Calculated properties

reaction Ir(CH2CHCHCH2)(Cp)* → Ir(CH2CHCCH2)(Cp)* + H* on Ir(211) precovered with 7.7 O per nm², in-plane cell area 1.82 nm² | harmonic transition-state theory on optB88-vdW//rev-vdW-DF2 (remark: the same calculation in rev-vdW-DF2 missed its lab check on clean surfaces' barriers; the barrier may be too high, as the path starts above the reactants' lowest state; may be too fast, as any rise to the separated fragments isn't counted) | log10 of the forward rate constant in s⁻¹ (200 °C) -1.5 | log10 of the forward rate constant in s⁻¹ (300 °C) 1.0 | log10 of the forward rate constant in s⁻¹ (400 °C) 2.8 | log10 of the reaction probability per collision from the gas (300 °C, if the layer doesn't block it) 0.0
cyclo[C(CH₂)CHCHCHCH]* + * → cyclo[C(CH)CHCHCHCH]* + H* over Rh(100) | harmonic transition-state theory on rev-vdW-DF2 (remark: this method missed its lab check on barriers) | log10 of the forward rate constant in s⁻¹ (200 °C) 5.6 | log10 of the forward rate constant in s⁻¹ (300 °C) 6.9 | log10 of the forward rate constant in s⁻¹ (400 °C) 7.8 | log10 of the backward rate constant in s⁻¹ (300 °C, per site at unit coverages) 7.9 | log10 of the reaction probability per collision from the gas (300 °C) 0.0
splitting of AlH(CH₃)Cl* into AlHCl* and CH₃* on the NiAl(100) surface with aluminum as the outermost layer | harmonic transition-state theory on rev-vdW-DF2 (remark: this method missed its lab check on barriers) | log10 of the forward rate constant in s⁻¹ (200 °C) 7.6 | log10 of the forward rate constant in s⁻¹ (300 °C) 8.4 | log10 of the forward rate constant in s⁻¹ (400 °C) 9.0 | log10 of the backward rate constant in s⁻¹ (300 °C, per site at unit coverages) 6.3 | log10 of the reaction probability per collision from the gas (300 °C) 0.0
reaction Ni(dmap)* → Ni(CH3N(CH3)CH2C(CH3)O)* + H* on Al-terminated Ni2Al3(10-11), dmap: 1-dimethylamino-2-propoxide | harmonic transition-state theory on optB88-vdW//rev-vdW-DF2 (remark: the same calculation in rev-vdW-DF2 missed its lab check on barriers) | log10 of the forward rate constant in s⁻¹ (200 °C) -0.3 | log10 of the forward rate constant in s⁻¹ (300 °C) 2.1 | log10 of the forward rate constant in s⁻¹ (400 °C) 3.8 | log10 of the backward rate constant in s⁻¹ (300 °C, per site at unit coverages) 4.0
bond-breaking step H₂O* → OH* + hydrogen adatom on molybdenum (110) with a preadsorbed N(CH₃)₂ density of 4.5 nm⁻², in-plane cell area 1.12 nm² | harmonic transition-state theory on RPBE//rev-vdW-DF2 (remark: the layer rearranges into a higher form than its reference, and a lower one may exist; the reactant is unbound in this method, so this means little) | log10 of the forward rate constant in s⁻¹ (200 °C) 7.3 | log10 of the forward rate constant in s⁻¹ (300 °C) 8.1 | log10 of the forward rate constant in s⁻¹ (400 °C) 8.7
the reaction N2H4* → 2 NH2* on Ru(0001) precovered with 2.0 CH2CHCHCH2 per nm², 1.02 nm² cell | harmonic transition-state theory on RPBE//rev-vdW-DF2 | log10 of the forward rate constant in s⁻¹ (200 °C) 10.4 | log10 of the forward rate constant in s⁻¹ (300 °C) 10.9 | log10 of the forward rate constant in s⁻¹ (400 °C) 11.2 | log10 of the backward rate constant in s⁻¹ (300 °C, per site at unit coverages) -5.5
reaction MoCl₅* + SiI₃* → MoCl₄* + SiClI₃* on Si-terminated hexagonal MoSi₂(101̄1) | harmonic transition-state theory on r2SCAN+rVV10//rev-vdW-DF2 (remark: the same calculation in rev-vdW-DF2 missed its lab check on barriers; the surface itself rearranges; an adsorbate has partly split; the path may rise further; a much lower path may exist; only an estimate, as no saddle converged) | log10 of the forward rate constant in s⁻¹ (200 °C, per site at unit coverages) -8.9 | log10 of the forward rate constant in s⁻¹ (300 °C, per site at unit coverages) -5.1 | log10 of the forward rate constant in s⁻¹ (400 °C, per site at unit coverages) -2.4
the reaction Zr(CH3)I3* + H* → ZrI3* + CH4* on Al-terminated D023-ZrAl3(110) | harmonic transition-state theory on rev-vdW-DF2 (remark: this method missed its lab check on barriers) | log10 of the forward rate constant in s⁻¹ (200 °C, per site at unit coverages) 3.6 | log10 of the forward rate constant in s⁻¹ (300 °C, per site at unit coverages) 5.3 | log10 of the forward rate constant in s⁻¹ (400 °C, per site at unit coverages) 6.5 | log10 of the backward rate constant in s⁻¹ (300 °C, per site at unit coverages) 4.2
reaction H₂* + Cl* → HCl* + H* on Al/Sc-terminated Al₃Sc(111) precovered with 8.6 Cl per nm², in-plane cell area 1.16 nm² | harmonic transition-state theory on rev-vdW-DF2 (remark: this method missed its lab check on clean surfaces' barriers) | log10 of the forward rate constant in s⁻¹ (200 °C, per site at unit coverages) -3.9 | log10 of the forward rate constant in s⁻¹ (300 °C, per site at unit coverages) -1.6 | log10 of the forward rate constant in s⁻¹ (400 °C, per site at unit coverages) 0.0 | log10 of the backward rate constant in s⁻¹ (300 °C, per site at unit coverages) 7.7
decomposition of surface-bound SiCl₄ to surface-bound SiCl₃ and Cl on Si-terminated MnP-type RhSi(011) (b < a < c) bearing a Rh precoverage of 20.2 per nm², in-plane cell area 1.58 nm² | harmonic transition-state theory on optB88-vdW//rev-vdW-DF2 (remark: the same calculation in rev-vdW-DF2 missed its lab check on clean surfaces' barriers; the saddle is mainly another motion than the bond's breaking; may be too fast, as any rise to the separated fragments isn't counted) | log10 of the forward rate constant in s⁻¹ (200 °C) 10.7 | log10 of the forward rate constant in s⁻¹ (300 °C) 11.0 | log10 of the forward rate constant in s⁻¹ (400 °C) 11.3 | log10 of the reaction probability per collision from the gas (300 °C) 0.0
bond scission in CH₃* yielding CH₂* + H* on Si-terminated NbSi₂(101̄2) after adsorption of an additional 11.7 Si atoms nm⁻², in-plane cell area 1.53 nm² | harmonic transition-state theory on RPBE//rev-vdW-DF2 (remark: the layer has a lower arrangement that the search missed) | log10 of the forward rate constant in s⁻¹ (200 °C) -4.6 | log10 of the forward rate constant in s⁻¹ (300 °C) -1.5 | log10 of the forward rate constant in s⁻¹ (400 °C) 0.7 | log10 of the backward rate constant in s⁻¹ (300 °C, per site at unit coverages) -2.4
elementary step Al(N(CH₃)₂)2* + RuF₅* → Al(N(CH₃)₂)2F* + RuF₄* on RuAl(110) with mixed Al/Ru termination | harmonic transition-state theory on r2SCAN+rVV10//rev-vdW-DF2 (remark: the same calculation in rev-vdW-DF2 missed its lab check on barriers; a lower path, on which other bonds change too, may exist; the slab's lower magnetic state isn't used) | log10 of the forward rate constant in s⁻¹ (200 °C, per site at unit coverages) 5.7 | log10 of the forward rate constant in s⁻¹ (300 °C, per site at unit coverages) 7.0 | log10 of the forward rate constant in s⁻¹ (400 °C, per site at unit coverages) 7.9
elementary step CH₃CNC(CH₂)CH₂* → CH₃CNC(CH)CH₂* + H* on the Al/Cu-terminated θ-CuAl₂(101) surface | harmonic transition-state theory on RPBE//rev-vdW-DF2 (remark: the surface itself rearranges) | log10 of the forward rate constant in s⁻¹ (200 °C) -1.8 | log10 of the forward rate constant in s⁻¹ (300 °C) 0.8 | log10 of the forward rate constant in s⁻¹ (400 °C) 2.6 | log10 of the backward rate constant in s⁻¹ (300 °C, per site at unit coverages) 6.8
the reaction CHCC* → CCC* + H* on Al/Cu-terminated η2-CuAl(001) (axes b < c < a) | harmonic transition-state theory on r2SCAN+rVV10//rev-vdW-DF2 (remark: the same calculation in rev-vdW-DF2 missed its lab check on barriers) | log10 of the forward rate constant in s⁻¹ (200 °C) -9.9 | log10 of the forward rate constant in s⁻¹ (300 °C) -5.8 | log10 of the forward rate constant in s⁻¹ (400 °C) -2.9 | log10 of the backward rate constant in s⁻¹ (300 °C, per site at unit coverages) 6.1
the reaction Zn(iPr-amd)(C2H5)* → Zn(iPr-amd)* + C2H5* on Co(0001), iPr-amd: N,N'-diisopropylacetamidinate | harmonic transition-state theory on RPBE//rev-vdW-DF2 (remark: the reactant is unbound in this method, so this means little) | log10 of the forward rate constant in s⁻¹ (200 °C) 4.9 | log10 of the forward rate constant in s⁻¹ (300 °C) 6.1 | log10 of the forward rate constant in s⁻¹ (400 °C) 7.0
elementary step Ti(CH₃)Cl₃(ads) + SiI₃(ads) → Ti(CH₃)Cl₂(ads) + SiClI₃(ads) on Si-terminated C49 TiSi₂(021) (a < c < b axis setting) | harmonic transition-state theory on rev-vdW-DF2 (remark: this method missed its lab check on barriers; an adsorbed state has a lower form, perhaps behind a barrier; the surface itself rearranges; an adsorbate has partly split; DFT didn't follow the whole path) | log10 of the forward rate constant in s⁻¹ (200 °C, per site at unit coverages) 5.1 | log10 of the forward rate constant in s⁻¹ (300 °C, per site at unit coverages) 6.3 | log10 of the forward rate constant in s⁻¹ (400 °C, per site at unit coverages) 7.2